Simulation summary

formula; case; method; remark; vacancy-mediated migration barrier into an adjacent Ta vacancy [eV]
Ge on Ta's site in amorphous Ta4N; mean over sites; RPBE on r2SCAN geometries; "not checked against measurements; a learned potential made the glass; other atoms move most in some hops; some hops don't start from their lowest state; sites were chosen for an easy hop of the host's atom"; 0.63
V-for-Ta substitution in amorphous TaC; site average; r2SCAN; "not checked against measurements; a learned potential made the glass; sites were chosen for an easy hop of the host's atom"; 0.94
La-for-Ta substitution in amorphous Ta50N32O18; site average; PBEsol on r2SCAN geometries; "not checked against measurements; a learned potential made the glass; only 2 sites gave a value; sites were chosen for an easy hop of the host's atom"; 1.00